Calculated properties

| crystal | symmetry | system | method | remark | result |
|---|---|---|---|---|---|
| TiSiC2 | P-4m2, No. 115 | - | GGA-PBE | doubtful: it includes the strain energy of another functional's geometry | formation energy -0.1 eV per atom |
| Ga3Al5As8 | P3m1 | +2.4% biaxial strain in the (11-20) plane, other dimensions held | GGA-PBE | - | electron effective mass 0.05 electron masses |